Calculated properties

formula  space group  system  experiment  theory  remark  result
TaNb4C4  I4/m  -  -  GGA-PBEsol  -  B0 273 GPa
Ti5Nb5Ge6  Amm2  (100)-oriented surface  -  r²SCAN  on the first side of (100), with the saddle 0.56 eV below the gas  r2SCAN E_act for surface dissociation of NH3 (gas-phase initial state) 0.00 eV
Li6Er(BO3)3  P2_1/c  -  -  r²SCAN  4f moments left out  partial atomic volume of the most easily extracted lithium atom -0.4 Å^3; M_tot(cell with one Li atom removed) − M_tot(pristine cell) 0.99 Bohr magnetons
Ti3Ge  I-4  (100)-oriented surface  -  LDA  -  E_vac − EF 4.09 eV
zinc-blende BeTe  -  -  density 5.09 g/cm³ (zincblende, calculated density), cohesive energy 661 kJ/mol (heats of formation)  r2SCAN+rVV10  -  ρ_calc 5.06 g/cc; energy relative to the most stable decomposition products -461 meV per atom; atomization energy per atom 3.66 eV atom⁻¹
HgC3NH10I3  P2_1/c  -  -  r2SCAN+rVV10  -  B0 9 GPa
RhAl31Bi16Sb16  C2  -  -  r2SCAN+rVV10  -  V/N 30.3 Å^3/atom
ordered Sr0.25Ca0.75V3O8  C2/m  -  -  HSE  -  V/N 13.6 Å^3/atom
GaMoF6  R-3  -  -  r2SCAN+U  -  enthalpy of formation -2.86 eV atom⁻¹
DyMn2O5  Pbam  -  -  r2SCAN+U  -  V/N 10.9 Å^3/atom
YNi3ZnAl  P2/m  -  -  r²SCAN  -  computed electronic band gap 0.00 eV
Bi2InSe4  R-3m  -  -  r2SCAN+rVV10  -  B0 36 GPa